First-principles data

## a-InGaZnO<sub>4</sub> at a low density of 4.75 g/cm³, O atom (neighbours Ga at 1.94 Å (which has 4 O), Zn at 2.00 Å (4 O), In at 2.17 Å (5 O), In at 2.25 Å (5 O); 1.8 Å from the defect) at an O vacancy (charge +2; the missing O was bonded to 2 In and 1 Ga; nearest metals Ga at 1.7 Å, In at 2.5 Å, In at 2.7 Å, Zn at 3.1 Å and In at 3.4 Å)
r²SCAN with half a core hole results
remark: such values missed their lab check; a learned potential made the glass
change in oxygen K-edge X-ray absorption onset energy from that of the same atom without the defect: 0.51 eV
shift in the center of gravity of the O K-edge absorption relative to the same atom without the defect: 0.32 eV

## a-In-Ga-O (cation ratio In:Ga = 1:5), O atom (neighbours Ga at 1.81 Å (which has 4 O), Ga at 2.03 Å (6 O), Ga at 2.05 Å (5 O), Ga at 2.19 Å (5 O); 2.34 Å from the defect) at an O vacancy (charge +2; the missing O was bonded to 3 Ga; nearest metals Ga at 2.1 Å, Ga at 2.5 Å, Ga at 2.8 Å, Ga at 3.1 Å and Ga at 3.2 Å)
r²SCAN with half a core hole results
remark: such values missed their lab check; a learned potential made the glass
change in oxygen K-edge X-ray absorption onset energy from that of the same atom without the defect: -0.58 eV
shift in the center of gravity of the O K-edge absorption relative to the same atom without the defect: -0.35 eV

## a-In-Zn-O (cation ratio In:Zn = 1:5), O atom (of a hydroxyl; neighbours Zn at 2.04 Å (which has 4 O), Zn at 2.06 Å (4 O), In at 2.47 Å (6 O); H at 0.989 Å; 0.99 Å from the defect) at interstitial H (charge +1; as a hydroxyl; nearest metals Zn at 2.4 Å, Zn at 2.4 Å, Zn at 2.5 Å, In at 2.7 Å and Zn at 2.7 Å)
r²SCAN with half a core hole results
remark: such values missed their lab check; a learned potential made the glass
change in oxygen K-edge X-ray absorption onset energy from that of the same atom without the defect: 1.87 eV
shift in the center of gravity of the O K-edge absorption relative to the same atom without the defect: 1.47 eV

## a-In-Zn-O (cation ratio In:Zn = 1:2), O atom (neighbours Zn at 1.99 Å (which has 4 O), Zn at 2.01 Å (4 O), Zn at 2.05 Å (4 O), In at 2.17 Å (5 O); 2.59 Å from the defect) at an O vacancy (charge +2; the missing O was bonded to 1 In and 3 Zn; nearest metals Zn at 1.9 Å, Zn at 2.3 Å, In at 2.3 Å, Zn at 2.6 Å and Zn at 2.9 Å)
r²SCAN with half a core hole results
remark: such values missed their lab check; a learned potential made the glass
change in oxygen K-edge X-ray absorption onset energy from that of the same atom without the defect: 0.02 eV
shift in the center of gravity of the O K-edge absorption relative to the same atom without the defect: -0.32 eV

## amorphous In-Ga-Zn oxide (In:Ga:Zn = 2:3:1), O atom (of a hydroxyl; neighbours Zn at 2.02 Å (which has 4 O), In at 2.19 Å (6 O), In at 2.25 Å (6 O); H at 1.017 Å; 1.02 Å from the defect) at interstitial H (charge +1; as a hydroxyl; nearest metals Ga at 2.5 Å, In at 2.6 Å, Zn at 2.7 Å, In at 2.8 Å and Ga at 2.8 Å)
r²SCAN with a full core hole results
remark: such values missed their lab check; a learned potential made the glass
change in oxygen K-edge X-ray absorption onset energy from that of the same atom without the defect: 1.66 eV
shift in the center of gravity of the O K-edge absorption relative to the same atom without the defect: 1.38 eV

## a-In-Ga-O (cation ratio In:Ga = 3:1), O atom (of those within 4 Å) whose 1s level changes most at an O vacancy (charge 0)
r²SCAN with a full core hole results
remark: such values missed their lab check; a learned potential made the glass; some sites may ionize in a larger cell; some sites aren't minima in HSE06; some sites include a lasting rearrangement of the glass
shift in the O K-edge absorption threshold from that of the same atom with no defect, average of the 10 sites with bonds to 2 indium and 1 gallium atoms: -0.31 eV
shift in the O K-edge absorption threshold from that of the same atom with no defect, average of the 3 sites with bonds to 2 indium and 2 gallium atoms: -0.51 eV
shift in the O K-edge absorption threshold from that of the same atom with no defect, average of the 3 sites with bonds to 3 indium and 1 gallium atoms: -0.07 eV
O K-edge XANES onset-energy shift relative to the defect-free host at the same atom, averaged over the 5 sites coordinated by 4 In: -0.40 eV
shift in the O K-edge absorption threshold from that of the same atom with no defect, average of the 3 sites with bonds to 1 indium and 2 gallium atoms: -0.14 eV

## amorphous InGaZnO_x (In/Ga/Zn molar ratio 3/2/1), O atom (neighbours Ga at 1.88 Å (which has 4 O), Zn at 1.97 Å (4 O), In at 2.05 Å (5 O); 2.72 Å from the defect) at an O vacancy (charge 0; the missing O was bonded to 1 In and 2 Ga; nearest metals Ga at 1.5 Å, In at 1.9 Å, Ga at 2.2 Å, Ga at 3.4 Å and Ga at 3.5 Å)
LAK with a full core hole on r²SCAN geometries results
remark: such values missed their lab check; a learned potential made the glass
change in oxygen K-edge X-ray absorption onset energy from that of the same atom without the defect: -0.02 eV
shift in the center of gravity of the O K-edge absorption relative to the same atom without the defect: -0.15 eV

## Ga<sub>2</sub>O<sub>3</sub> with an amorphous structure, O atom (neighbours Ga at 1.75 Å (which has 3 O), Ga at 1.81 Å (4 O); 2.66 Å from the defect) at an O vacancy (charge +2; the missing O was bonded to 3 Ga; nearest metals Ga at 2.4 Å, Ga at 2.5 Å, Ga at 2.7 Å, Ga at 3.1 Å and Ga at 3.7 Å)
LAK with a full core hole on r²SCAN geometries results
remark: such values missed their lab check; a learned potential made the glass; includes a lasting rearrangement of the glass
change in oxygen K-edge X-ray absorption onset energy from that of the same atom without the defect: -2.58 eV
shift in the center of gravity of the O K-edge absorption relative to the same atom without the defect: -0.47 eV

## a-In-Zn-O (cation ratio In:Zn = 1:1), O atom (neighbours Zn at 1.95 Å (which has 4 O), In at 2.07 Å (5 O), In at 2.14 Å (6 O), In at 2.25 Å (5 O); 2.55 Å from the defect) at an O vacancy (charge 0; the missing O was bonded to 3 In and 1 Zn; nearest metals Zn at 1.6 Å, In at 2.0 Å, In at 2.0 Å, In at 2.9 Å and In at 3.1 Å)
r²SCAN with half a core hole results
remark: such values missed their lab check; a learned potential made the glass
change in oxygen K-edge X-ray absorption onset energy from that of the same atom without the defect: -0.51 eV
shift in the center of gravity of the O K-edge absorption relative to the same atom without the defect: -0.11 eV

## a-In-Ga-O (cation ratio In:Ga = 1:1), O atom (neighbours Ga at 1.85 Å (which has 4 O), In at 2.10 Å (5 O), In at 2.18 Å (6 O); 3.98 Å from the defect) at an O vacancy (charge +2; the missing O was bonded to 3 Ga; nearest metals Ga at 2.0 Å, Ga at 2.2 Å, Ga at 2.3 Å, Ga at 3.2 Å and In at 3.5 Å)
r²SCAN with a full core hole results
remark: such values missed their lab check; a learned potential made the glass
change in oxygen K-edge X-ray absorption onset energy from that of the same atom without the defect: 0.36 eV
shift in the center of gravity of the O K-edge absorption relative to the same atom without the defect: -0.04 eV

## amorphous InGaZnO_x (In/Ga/Zn molar ratio 2/1/2), O atom (neighbours Ga at 1.88 Å (which has 4 O), Zn at 1.92 Å (3 O), In at 2.06 Å (4 O); 2.83 Å from the defect) at an O vacancy (charge +2; the missing O was bonded to 2 In and 1 Zn; nearest metals In at 2.2 Å, In at 2.3 Å, Zn at 2.5 Å, Zn at 2.9 Å and Ga at 3.5 Å)
r²SCAN with a full core hole results
remark: such values missed their lab check; a learned potential made the glass
change in oxygen K-edge X-ray absorption onset energy from that of the same atom without the defect: -0.05 eV
shift in the center of gravity of the O K-edge absorption relative to the same atom without the defect: -0.07 eV

## a-Ga-Zn-O (cation ratio Ga:Zn = 2:1), O atom (neighbours Ga at 1.89 Å (which has 4 O), Ga at 1.91 Å (5 O), Ga at 1.98 Å (5 O), Zn at 2.12 Å (4 O); 3.74 Å from the defect) at an O vacancy (charge +2; the missing O was bonded to 2 Ga and 1 Zn; nearest metals Zn at 2.2 Å, Ga at 2.9 Å, Ga at 3.4 Å, Ga at 3.4 Å and Zn at 3.4 Å)
r²SCAN with half a core hole results
remark: such values missed their lab check; a learned potential made the glass; includes a lasting rearrangement of the glass
change in oxygen K-edge X-ray absorption onset energy from that of the same atom without the defect: -0.45 eV
shift in the center of gravity of the O K-edge absorption relative to the same atom without the defect: 0.53 eV

## amorphous InGaZnO_x (In/Ga/Zn molar ratio 1/2/1), O atom (of a hydroxyl; neighbours Ga at 1.95 Å (which has 5 O), Zn at 1.97 Å (4 O); H at 0.990 Å; 0.99 Å from the defect) at interstitial H (charge +1; as a hydroxyl; nearest metals Zn at 2.2 Å, Zn at 2.6 Å, Ga at 2.7 Å, Ga at 2.8 Å and In at 2.9 Å)
r²SCAN with a full core hole results
remark: such values missed their lab check; a learned potential made the glass
change in oxygen K-edge X-ray absorption onset energy from that of the same atom without the defect: 1.23 eV
shift in the center of gravity of the O K-edge absorption relative to the same atom without the defect: 0.91 eV

## a-Ga-Zn-O (cation ratio Ga:Zn = 1:2), O atom (of a hydroxyl; neighbours Zn at 2.00 Å (which has 4 O), Zn at 2.05 Å (4 O), Zn at 2.34 Å (5 O); H at 0.981 Å; 0.98 Å from the defect) at interstitial H (charge +1; as a hydroxyl; nearest metals Zn at 2.3 Å, Zn at 2.4 Å, Ga at 2.6 Å, Zn at 2.7 Å and Zn at 3.1 Å)
r²SCAN with a full core hole results
remark: such values missed their lab check; a learned potential made the glass; includes a lasting rearrangement of the glass
change in oxygen K-edge X-ray absorption onset energy from that of the same atom without the defect: 1.41 eV
shift in the center of gravity of the O K-edge absorption relative to the same atom without the defect: 0.72 eV

## a-Ga-Zn-O (cation ratio Ga:Zn = 1:5), O atom (neighbours Zn at 1.93 Å (which has 3 O), Zn at 1.97 Å (4 O), Zn at 2.01 Å (4 O), Zn at 2.02 Å (4 O); 2.79 Å from the defect) at an O vacancy (charge 0; the missing O was bonded to 5 Zn; nearest metals Zn at 1.9 Å, Zn at 2.0 Å, Zn at 2.1 Å, Zn at 2.4 Å and Zn at 2.6 Å)
r²SCAN with a full core hole results
remark: such values missed their lab check; a learned potential made the glass
change in oxygen K-edge X-ray absorption onset energy from that of the same atom without the defect: -0.16 eV
shift in the center of gravity of the O K-edge absorption relative to the same atom without the defect: -0.04 eV

## amorphous In-Ga oxide (In:Ga = 1:2), O atom (neighbours Ga at 1.86 Å (which has 4 O), Ga at 1.86 Å (4 O), In at 2.19 Å (5 O); 3.72 Å from the defect) at an O vacancy (charge 0; the missing O was bonded to 1 In and 2 Ga; nearest metals Ga at 1.6 Å, In at 1.7 Å, Ga at 1.9 Å, Ga at 3.0 Å and Ga at 3.4 Å)
r²SCAN with half a core hole results
remark: such values missed their lab check; a learned potential made the glass
change in oxygen K-edge X-ray absorption onset energy from that of the same atom without the defect: 0.50 eV
shift in the center of gravity of the O K-edge absorption relative to the same atom without the defect: -0.05 eV

## a-In-Ga-O (cation ratio In:Ga = 2:1), O atom (neighbours In at 2.15 Å (which has 5 O), In at 2.21 Å (5 O), In at 2.22 Å (5 O), In at 2.38 Å (6 O); 2.33 Å from the defect) at an O vacancy (charge 0; the missing O was bonded to 2 In and 1 Ga; nearest metals Ga at 1.6 Å, In at 2.0 Å, In at 2.6 Å, In at 3.1 Å and In at 3.4 Å)
LAK with a full core hole on r²SCAN geometries results
remark: such values missed their lab check; a learned potential made the glass
change in oxygen K-edge X-ray absorption onset energy from that of the same atom without the defect: -0.16 eV
shift in the center of gravity of the O K-edge absorption relative to the same atom without the defect: -0.32 eV

## amorphous In-Ga-Zn oxide (In:Ga:Zn = 3:1:1), O atom (of those within 4 Å) whose 1s level changes most at an O vacancy (charge 0)
LAK with a full core hole on r²SCAN geometries results
remark: such values missed their lab check; a learned potential made the glass; some sites may ionize in a larger cell; some sites aren't minima in HSE06; some sites include a lasting rearrangement of the glass
average defect-induced shift in the oxygen K-edge absorption onset over 31 sites, each referenced to the same atom without the defect: -0.35 eV
defect-induced shift of the O K-edge XAS onset for the same atom (lowest of 31 sites): -1.07 eV
chemical shift of the O K absorption edge onset relative to the same atom with no defect (top of the range over 31 sites): 0.19 eV
1σ scatter of the energy shift of the O K-edge XAS onset over 31 sites: 0.27 eV
shift in the O K-edge absorption threshold from that of the same atom with no defect, average of the 3 sites with bonds to 2 indium and 1 gallium atoms: -0.46 eV
shift of the O K-edge absorption onset relative to the same atom without the defect, mean over the 3 sites bonded to 2 In, 1 Ga and 1 Zn: -0.29 eV

## amorphous InGaZnO_x (In/Ga/Zn molar ratio 5/1/6), O atom (of a hydroxyl; neighbours Zn at 1.96 Å (which has 4 O), Zn at 1.99 Å (4 O), In at 2.18 Å (4 O); H at 1.008 Å; 1.01 Å from the defect) at interstitial H (charge +1; as a hydroxyl; nearest metals Zn at 2.4 Å, Zn at 2.4 Å, In at 2.6 Å, Ga at 2.7 Å and In at 2.9 Å)
r²SCAN with a full core hole results
remark: such values missed their lab check; a learned potential made the glass
change in oxygen K-edge X-ray absorption onset energy from that of the same atom without the defect: 2.16 eV
shift in the center of gravity of the O K-edge absorption relative to the same atom without the defect: 1.03 eV

## amorphous InGaZnO_x (In/Ga/Zn molar ratio 1/4/1), O atom (of a hydroxyl; neighbours Ga at 1.97 Å (which has 5 O), In at 2.15 Å (6 O), Zn at 2.21 Å (5 O); H at 0.997 Å; 1.0 Å from the defect) at interstitial H (charge +1; as a hydroxyl; nearest metals Zn at 2.5 Å, Ga at 2.6 Å, In at 2.6 Å, Ga at 2.8 Å and Ga at 2.8 Å)
LAK with a full core hole on r²SCAN geometries results
remark: such values missed their lab check; a learned potential made the glass; includes a lasting rearrangement of the glass
change in oxygen K-edge X-ray absorption onset energy from that of the same atom without the defect: 1.43 eV
shift in the center of gravity of the O K-edge absorption relative to the same atom without the defect: 1.01 eV

## amorphous InGaZnO_x (In/Ga/Zn molar ratio 1/1/2), O atom (of those within 4 Å) whose 1s level changes most at an O vacancy (charge +2)
r²SCAN with half a core hole results
remark: such values missed their lab check; a learned potential made the glass; some sites aren't minima in HSE06; most sites include a lasting rearrangement of the glass
average defect-induced shift in the oxygen K-edge absorption onset over 35 sites, each referenced to the same atom without the defect: -0.25 eV
defect-induced shift of the O K-edge XAS onset for the same atom (lowest of 35 sites): -1.12 eV
chemical shift of the O K absorption edge onset relative to the same atom with no defect (top of the range over 35 sites): 0.87 eV
1σ scatter of the energy shift of the O K-edge XAS onset over 35 sites: 0.45 eV
shift in the O K-edge absorption threshold from that of the same atom with no defect, average of the 3 sites with bonds to 1 gallium and 2 zinc atoms: -0.67 eV
shift in the O K-edge absorption threshold from that of the same atom with no defect, average of the 5 sites with bonds to 1 gallium and 3 zinc atoms: 0.12 eV

## a-In-Zn-O (cation ratio In:Zn = 2:1), O atom (of a hydroxyl; neighbours Zn at 2.00 Å (which has 4 O), In at 2.18 Å (6 O), In at 2.26 Å (6 O); H at 1.011 Å; 1.01 Å from the defect) at interstitial H (charge +1; as a hydroxyl; nearest metals Zn at 2.3 Å, In at 2.6 Å, In at 2.7 Å, In at 2.8 Å and In at 2.8 Å)
r²SCAN with half a core hole results
remark: such values missed their lab check; a learned potential made the glass
change in oxygen K-edge X-ray absorption onset energy from that of the same atom without the defect: 1.97 eV
shift in the center of gravity of the O K-edge absorption relative to the same atom without the defect: 2.11 eV

## a-Ga-Zn-O (cation ratio Ga:Zn = 5:1), O atom (neighbours Ga at 1.90 Å (which has 4 O), Ga at 1.90 Å (5 O), Ga at 2.12 Å (5 O), Zn at 2.14 Å (4 O); 3.09 Å from the defect) at an O vacancy (charge +2; the missing O was bonded to 3 Ga and 1 Zn; nearest metals Ga at 2.1 Å, Ga at 2.3 Å, Ga at 2.8 Å, Zn at 2.9 Å and Ga at 3.1 Å)
r²SCAN with half a core hole results
remark: such values missed their lab check; a learned potential made the glass; includes a lasting rearrangement of the glass
change in oxygen K-edge X-ray absorption onset energy from that of the same atom without the defect: 0.19 eV
shift in the center of gravity of the O K-edge absorption relative to the same atom without the defect: 0.03 eV

## amorphous In-Ga-Zn oxide (In:Ga:Zn = 10:1:1), O atom (of a hydroxyl; neighbours In at 2.14 Å (which has 5 O), In at 2.17 Å (6 O); H at 0.966 Å; 0.97 Å from the defect) at interstitial H (charge +1; as a hydroxyl; nearest metals In at 2.8 Å, Zn at 2.8 Å, In at 2.9 Å, Ga at 3.4 Å and In at 3.7 Å)
LAK with a full core hole on r²SCAN geometries results
remark: such values missed their lab check; a learned potential made the glass; includes a lasting rearrangement of the glass
change in oxygen K-edge X-ray absorption onset energy from that of the same atom without the defect: 1.26 eV
shift in the center of gravity of the O K-edge absorption relative to the same atom without the defect: 1.05 eV